Simulation summary

compound	space group	case	functional	remark	result
solid Cu(thd)2	-	molecular solid, P21/c, 2 f.u. per primitive cell	rev-vdW-DF2	this method missed its lab check on differences between like compounds; this functional's sublimation energies depend on the pseudopotentials	E_sub (no ZPE or thermal corrections) 148.9 kJ/mol; enthalpy of sublimation at 298 K 145.6 kJ/mol; static sublimation energy without molecular relaxation 149.8 kJ/mol; energy change upon gas-phase geometry optimization of a molecule extracted from the crystal -0.9 kJ/mol
trisilylamine adsorbed on a free monolayer of h-BN	-	coverage 0.74 per nm², intact	HSE06-D3//r²SCAN+rVV10	not checked against measurements	Ead (negative values indicate attraction to the surface) -0.60 eV
SiC (polytype 3C, space group F-43m, dopant B, Si-site dopant occupancy 3.7%, concentration 1.8×10²¹ cm⁻³)	-	periodically repeated neutral dopants, lattice constants fixed at the undoped r2SCAN values, no SOC	LAK on r²SCAN geometries	the same calculation in HSE06 missed its lab check	m_opt (pristine host, rigid-band model, equal hole density) 0.715 m_0; unscreened plasmon energy of the undoped host at matched hole density in the rigid-band approximation (RBA) 1.86 eV
hydroxylated MgO(111), with 13.1 bridging OH per nm²	-	band of the O-H stretch of weakly hydrogen-bonded OH bonded to three Mg (one mode per cell) at the reacting site after the step O-H* + MoO2Cl2 → O-MoO2Cl* + HCl, simulation cell of 0.9 nm²	r²SCAN+rVV10	not checked against measurements; the product may have lower forms	IR intensity per cell with the field normal to the surface 64 km/mol
B20 cobalt monosilicide	-	point defect Ga_Co	RPBE	not checked against measurements	relaxation volume ΔV_rel 7.9 Å³; formation energy sensitivity to equibiaxial tensile strain in the (001) plane, ∂E_form/∂ε -123 meV/%; strain derivative of the defect formation energy under uniaxial tension along [100] -44 meV/%
a-Ga-Zn-O (cation ratio Ga:Zn = 1:2)	-	O atom (of a hydroxyl; neighbours Zn at 1.93 Å (which has 4 O), Zn at 2.01 Å (4 O); H at 0.970 Å; 0.97 Å from the defect) at interstitial H (charge +1; as a hydroxyl; nearest metals Zn at 2.5 Å, Zn at 2.7 Å, Zn at 2.8 Å, Ga at 2.8 Å and Ga at 3.1 Å)	r2SCAN meta-GGA	not checked against measurements; a learned potential made the glass; includes a lasting rearrangement of the glass; without the cell's charged background, about 0.2 eV higher per unit of positive charge; with the core hole its sign may differ	initial-state O 1s core-level binding energy shift relative to the O average in the defect-free film -0.14 eV; initial-state O 1s core-level shift (CLS) from the same atom's binding energy in the pristine structure 0.38 eV
the reactant complex of the gas-phase reaction Mo(cyclo[CH2CHCHCHCHCHCH])(CO)2 + SiF(OH)(OSiH3)2 → MoH(cyclo[CH2CHCHCHCHCHCH])(OSiF(OSiH3)2)(CO)2	-	singlet; second reactant: a molecular model of a silanol beside a fluoride; surface modeled: silica	ωB97X-D3(BJ)	-	r(H–O) of the scissile bond 0.96 angstrom; Mayer bond order of the reaction's scissile H–O bond 0.91; d(Mo–H) for the bond formed by the reaction 2.84 angstrom; Mo-H Mayer bond order (bond formed by the reaction) 0.00; d(Mo–O) for the bond formed by the reaction 2.29 angstrom; Mo-O Mayer bond order (bond formed by the reaction) 0.18
amorphous Ga-Zn oxide (Ga:Zn = 1:5)	-	O atom (bonded to 3 Zn; to 4 Zn without the defect; 4.00 Å from the defect) at an O vacancy (charge 0; the missing O was bonded to 4 Zn; nearest metals Zn at 1.5 Å, Zn at 1.6 Å, Zn at 2.3 Å, Zn at 2.4 Å and Zn at 3.6 Å)	LAK on r²SCAN geometries	such values missed their lab check; a learned potential made the glass; the sign means little, as η is near 1	electric quadrupole coupling constant C_Q of the O-17 nucleus -2.49 MHz
an adlayer of SiCl on Mo(110)	-	1.12 nm² cell	rev-vdW-DF2	the surface itself rearranges; at best metastable in rev-vdW-DF2; a forced packing, past saturation	Φ at 14.3 adsorbates per nm² 5.35 eV; mean Bader partial charge summed over each adsorbate, at 14.3 adsorbates per square nanometer -0.10 e
[Fe(C₆H₄O₂)₂(H₂O)₂]⁻(aq)	-	distorted octahedral, sextet, ligand bound by 4 phenolic O; ligand, in any protonation state: catecholate	ωB97M-V/SMD//B3LYP-D4 with no outer waters	-	E_HOMO -7.317 eV; lowest unoccupied molecular orbital (LUMO) energy (state may be diffuse) -0.208 eV; implicit solvation energy -299.8 kJ/mol; dipole moment μ about the centre of mass 9.78 D
a-HfO₂/a-SiO₂ MIM structure (TiN(001) electrodes, added O dose of 1.7 × 10¹⁴ atoms/cm²)	-	added C atom (bonded to 1 Ti at 1.87 Å and 2 Hf at 2.00 to 2.08 Å; 2.1 Å into the amorphous HfO2 from the electrode's outer plane) at C on O's site (2.1 Å into the amorphous HfO2 from the electrode's outer plane) in a stack	r²SCAN ΔSCF	atoms' shifts narrowly missed their lab check; one small model of the interface; includes a wider rearrangement of the stack; the oxide's binding energies are probably too high	EB(C 1s) relative to EF, calibrated to one measured peak 280.63 eV
GaAs	F-43m	in tension along [210], other stresses relaxed	r2SCAN meta-GGA	this method missed its lab check	ideal strength in tension (first peak of the true stress vs. strain curve) 14.6 GPa; ideal strength normalized by Young's modulus 0.139
AlMeCl2 adsorbed on Ru(0001), with a quarter layer of O in hcp hollows (2×2)	-	coverage 0.99 per nm², intact	r²SCAN+rVV10	not checked against measurements; counts from the monomer, though the vapour can be largely dimers	Ead (negative values indicate attraction to the surface) -2.49 eV
Co at the Σ5 (210)[001] symmetric tilt grain boundary in fcc Cu	-	substitutional at Cu site, 7.0 solute atoms/nm²	r²SCAN + Landauer transport	this method missed its lab check on pure metals' clean boundaries; the solute hardly binds there; the solute's site lies off the boundary plane; the functionals differ widely on the added resistance; what a magnetic solute adds depends strongly on the functional	solute-induced increase in specific grain boundary resistance 0.13 fΩ m²; specific resistance (resistance × area) 0.272 fΩ m²; ⟨R⟩, average electron reflection probability 23.9 %; area-normalised Landauer conductance, G/A 0.8802 ×10¹⁵ S/m²
Y₃Rh₂Si₃	Cmcm	r2SCAN-optimized geometry with lattice parameters a < b < c	r²SCAN + spin-orbit coupling	-	ρλ along the a axis at constant λ 19.7 ×10⁻¹⁶ Ω m²; product of bulk resistivity and electron mean free path for current along b, with constant mean free path 33.8 ×10⁻¹⁶ Ω m²; resistivity–mean free path product for transport along c, constant-λ approximation 42.3 ×10⁻¹⁶ Ω m²; ρλ product (constant mean free path, from the direction-averaged conductivity) 28.9 ×10⁻¹⁶ Ω m²
PbF₃⁻ formation by electron attachment to gas-phase PbF₄ with loss of a neutral fluorine atom	-	-	PBE0-D3(BJ)//ωB97X-D3(BJ)	not checked against measurements	thermodynamic energy threshold E_thr at 0 K -1.98 eV
monoclinic HfO2	P21/c	interstitial Mg	DD-RSH-CAM	-	shortest Mg–O bond length, q = +2 1.88 angstrom; shortest Mg–O bond length, q = +1 1.89 angstrom; shortest Mg–O bond length, q = 0 1.86 angstrom
SiMe4 adsorbed on Si(100)-(2×1), with one F on each dimer atom	-	molecular adsorption, coverage 0.85 nm⁻²	r²SCAN+rVV10	-	surface deformation energy 0.02 eV; adsorbate preparation energy 0.01 eV; interaction energy between the distorted adsorbate and distorted surface -0.33 eV; change in nonlocal dispersion energy on adsorption -0.24 eV
a-Al₂O₃ on bixbyite-type In₂O₃(001)	-	Al atom (bonded to 4 O at 1.76 to 1.85 Å; 4.3 Å into the amorphous Al2O3 from the interface) in a stack	HSE06 hybrid DFT	one small model of the interface	q_IAO(Al) in the ground state 1.36 e
hydrogen-covered Si(001)-(2×1) surface, apart from the reaction site, with one antimony atom directly underneath that site	-	reaction Si2H6(g) → SiH3* + SiH3* (dissociative adsorption) at the two atoms of one dimer (bare Si and bare Si), surface supercell of 2.36 nm²	HSE06-D3(BJ)//r²SCAN+rVV10	not checked against measurements	ΔE_ads before reaction (negative if bound) -0.65 eV; energy change on going from the separated reactants to the product -1.81 eV
amorphous In-Ga-Zn oxide (In:Ga:Zn = 1:1:2)	-	hydroxyl's O at interstitial H (charge +1)	LAK ΔSCF on r²SCAN geometries	a learned potential made the glass; without the cell's charged background, about 0.2 eV higher per unit of positive charge; some sites include a lasting rearrangement of the glass	mean shift in O 1s core-electron binding energy (ΔCEBE) across 23 sites, measured from the oxygen average in the defect-free film 1.74 eV; O 1s chemical shift with respect to the average O 1s binding energy in the defect-free film, lowest of 23 sites 0.96 eV; ΔBE(O 1s) relative to the O mean in the defect-free film (max of 23 sites) 2.43 eV; average O 1s BE shift for the 4 sites with 1 Ga and 1 Zn nearest neighbors (vs. the O mean in the defect-free film) 1.94 eV; average O 1s BE shift for the 5 sites with 2 In and 1 Zn nearest neighbors (vs. the O mean in the defect-free film) 1.63 eV; average O 1s BE shift for the 6 sites with 1 In and 2 Zn nearest neighbors (vs. the O mean in the defect-free film) 1.75 eV
Sn at the coincidence interface of Mo(110) with β-Si3N4(0001)	-	one solute atom per 1.05 nm², matched at 15:2 surface cells, rotated by 19.5°, Si3N4 strained by 3.6% and 1.5%	r2SCAN meta-GGA	not checked against measurements; an idealized interface, with no sites tried inside the Si3N4; the fracture surfaces are metastable	surface segregation energy E_seg^surf relative to substitution in bulk Mo, solute on the Mo fracture surface (negative if bound) -2.45 eV
unsupported 6-cation-layer (001) slab cleaved from ferroelectric o-Hf₀.₅Zr₀.₅O₂ (Pca21)	-	polar axis c, Hf and Zr in alternate planes, with 1 × (O²⁻ added on the positive face and O²⁻ taken off on the negative face) per 26 Å² cell, faces named by its polarization as cut	HSE06 on r²SCAN+rVV10 geometries	not checked against measurements; the film left that phase as it relaxed, and what it became depends on the search; the k-mesh can miss a band edge	ionisation energy of the positively polarised face 8.04 eV; ionization potential of the negatively polarized surface 8.04 eV; EA of the positively polarized surface 2.83 eV; electron affinity of the negative polar surface 2.83 eV; calculated Eg (counting any surface states) 5.21 eV
a 3-atom Au cluster on monolayer WSe2	-	lowest form found, unreacted with the surface	r²SCAN+rVV10	this method missed its lab check	energy released per atom when isolated adatoms aggregate into the cluster (positive if exothermic) 1.05 eV; energy required to detach a single atom from the cluster onto the bare surface as an isolated adatom 1.18 eV; ΔE per atom relative to bulk metal 1.82 eV; per-atom atomization energy of the supported cluster, to free atoms and the bare surface 2.00 eV
a-InGaZnO (In:Ga:Zn = 2:3:1)	-	Ga atom (bonded to 4 O; 3.71 Å from the defect) at an O vacancy holding one H (charge +1; as H on metal; the missing O was bonded to 1 In, 2 Ga and 1 Zn; nearest metals Ga at 2.0 Å, Ga at 2.2 Å, Zn at 2.2 Å, In at 2.6 Å and Ga at 2.9 Å)	HSE06 on r²SCAN geometries	such values missed their lab check; a learned potential made the glass; includes a lasting rearrangement of the glass; the sign means little, as η is near 1	quadrupole interaction constant C_Q of the ⁷¹Ga nucleus 7.7 MHz
an extra Ru atom in amorphous Ta2O5	-	charge +4, Fermi level at mid-gap, mean over cells' lowest sites	r2SCAN meta-GGA	not checked against measurements; a learned potential made the glass	E_sol (ref. bulk Ru) 1.42 eV; solution energy relative to a free Ru atom -4.86 eV
Mo_Ni substitutional defect 3.8 Å beneath the Ni-terminated (100) surface of δ-Ni₂Si	-	lattice constants ordered b < a < c	RPBE on rescaled rev-vdW-DF2 geometries	the same calculation in rev-vdW-DF2 missed its lab check on pure metals; the clean slab may be magnetic	formation energy of substitutional Mo on the Ni site, referenced to solid Mo and ferromagnetic solid Ni 1.30 eV
Ga/Nb co-doped tetragonal Hf₀.₅Zr₀.₅O₂ (P42/nmc) with 12.5% Ga and 12.5% Nb on the cation sites	-	fully relaxed, single Hf₁₂Zr₁₂Ga₄Nb₄O₆₄ SQS	r²SCAN+rVV10	the tetragonal cell is distorted, and is tetragonal only on average	effective number of nearest neighbors of Ga 4.5; average bond distance of Ga to its bonded neighbors 1.915 angstrom; effective number of nearest neighbors of Hf 6.3; average bond distance of Hf to its bonded neighbors 2.112 angstrom; effective number of nearest neighbors of Zr 6.3; average bond distance of Zr to its bonded neighbors 2.130 angstrom
bis(1-dimethylamino-2-methyl-2-propoxo)tin adsorbed on hydroxylated α-Al2O3(0001), with 15.3 bridging OH per nm²	-	molecular adsorption, coverage 0.73 nm⁻²	HSE06-D3//r²SCAN+rVV10	not checked against measurements; partly dissociated, with a bond stretched by over 18%	Ead (negative values indicate attraction to the surface) -1.65 eV
indium nitride	-	point defect Moᵢ	r²SCAN with HSE06 band edges + a polaron self-interaction correction	an unsure finite-size correction; a lower state may be missing; the guest may have taken a host atom's site; less sure for a partly filled d or f shell; this method missed its lab check	E(5+/6+) - E_VBM 0.25 eV; E_CBM - E(5+/6+) 0.43 eV
Cu-for-Al substitution at the Σ5 (310)[001] symmetric tilt grain boundary in IrAl of CsCl type	-	most stable solute configuration, Γ = 1/0.85 atoms/nm²	r2SCAN meta-GGA	-	nearest Al neighbor distance of the Cu solute 2.36 angstrom; nearest Ir neighbor distance of the Cu solute 2.61 angstrom; net Bader charge of the Cu solute -0.02 e; V_Voronoi of the Cu solute 14.5 Å³
a-Si₃N₄ surface bearing 4.3 NH₂ groups and 4.3 NH groups per nm²	-	reaction N-H* + WCl5 → N-WCl4* + HCl at a full inhibitor layer of acetic acid (bound by AcOH + NH2* → C2H3O2* + NH3; 4.3 per nm²), less one molecule per cell,, A = 1.16 nm², P = 10 Pa	transition-state theory on r²SCAN+rVV10	not checked against measurements; an unconfirmed saddle; its edge-sharing tetrahedra may be unusually reactive; one patch of a glass that a learned potential made; the slab has a lower form; with estimated vibrations	Arrhenius activation energy at 400 °C, relative to the adsorbed state 1.49 eV; log10(ν / s⁻¹) of the reaction out of the adsorbed state at 400 °C 13.2; base-10 logarithm of the unimolecular rate constant from the adsorbed state in s⁻¹ at 400 °C 2.1; log10 of the reaction probability at 400 °C -6.2